DFT results

Task: estimate the DFT-PBE result for N(i)^{0} in Zr3Ti2N5 (zirconium titanium nitride) (R-3m, #166) (40-site supercell).
Answer: displacement d_max of the most displaced host atom 0.666 Å

Q: What does DFT-r2SCAN give for He(i)^{0} in TiOsP (titanium osmium phosphide) (P31m, #157) (27-site supercell)?
A: The displacement d_max of the most displaced host atom is 0.351 Å.